{"compound": "Bi2FeAlO6", "space_group": "R3", "system": "+1% biaxial strain in the (0001) plane", "method": "PBEsol0", "remark": "not the ground state", "net magnetization [Bohr magnetons per atom]": 0.50}